First-principles data

formula & symmetry & system & method & remark & lowest principal value of the migration dipole tensor, P$_{saddle}$ − ⟨P$_{ground}$⟩ with the ground state averaged over its orientations (positive when it dilates the lattice) [eV] & intermediate principal value of the saddle-point elastic dipole tensor relative to the orientation-averaged ground state (positive = expansive) [eV] & max. principal value of the migration dipole tensor, transition state minus orientational average of the ground state (> 0 for expansion) [eV] \\
\hline
zinc-blende AlAs & F-43m & Sn migration by the vacancy mechanism, path: the lowest for long-range travel, on Al's site, paired with a vacancy of Al, charge -2 & HSE & a rival form or path lies close; not checked against measurements & -5.2 & -1.0 & 4.0 \\
cubic BN & - & V$_\text{N}$-mediated F$_\text{N}$ diffusion, path: the lowest for long-range travel, charge +3 & GGA-PBEsol & the pair may not be bound; a rival form or path lies close; not checked against measurements & -8.6 & -3.4 & 33.4 \\
cubic CaF$_{2}$ & - & diffusion of interstitial magnesium, path: the lowest for long-range travel, charge +2 & r²SCAN & a rival form or path lies close; not checked against measurements & 2.1 & 9.6 & 10.1 \\
Ag & - & V$_\text{Ag}$-mediated Zn$_\text{Ag}$ diffusion, path: the lowest for long-range travel & r²SCAN & a rival form or path lies close; the same calculation in PBEsol missed its lab check & -0.2 & 0.3 & 4.5 \\
Ni & Fm-3m & Mo migration by the vacancy mechanism, path: the lowest for long-range travel, on Ni's site, paired with a vacancy of Ni & RPBE & a rival form or path lies close; this method missed its lab check & -5.0 & -1.2 & 4.7 \\
θ-Al$_{2}$O$_{3}$ & - & V$_\text{Al}$-mediated Hf$_\text{Al}$ diffusion, path: the lowest for long-range travel along one line, charge -2 & HSE & a rival form or path lies close; not checked against measurements & -4.8 & 1.6 & 5.2 \\
zinc-blende GaP & F-43m & Ti migration by the interstitial mechanism, path: the lowest for long-range travel, charge +1 & GGA-PBEsol & not checked against measurements & 2.7 & 6.7 & 8.6 \\